Simulation summary

Crystal; Symmetry; Theory; Formation energy per atom [eV per atom]
ScCuSi; P63/mmc; rSCAN; -0.7
PdPtTe10; P-1; DFT-PBEsol; -0.2